Within DFT (PBE), ordered SnZr0.5Ti0.5O3 (space group Amm2, #38) is found to have an average electron effective mass of 0.33 m_0.
BaCd2P2 (space group P-3m1, #164) was studied in r2SCAN meta-GGA, where its average electron effective mass equals 0.15 m_0.
Within DFT (PBEsol), PbBe3O4 (space group P-62c) is found to have an average electron effective mass of 1.62 m_0.
ordered W0.75Mo0.25S2 (space group P-6m2, #187) was studied in DFT-LDA, where its average electron effective mass equals 0.58 m_0.
YScGa2N4 (space group Cm, #8) (at 3 GPa) was studied in DFT (PBE), where its average electron effective mass equals 0.19 m_0.
Within DFT-LDA, scandium orthoniobate (space group P-4m2, #115) (remark: doubtful) is found to have an average electron effective mass of 0.59 m_0.
Within DFT (PBE), Ca2NiWO6 (space group Fm-3m, #225) (remark: doubtful) is found to have an average electron effective mass of 0.70 m_0.
Within r2SCAN+rVV10, Al3TaO7 (space group C222_1, #20) is found to have an average electron effective mass of 1.04 m_0.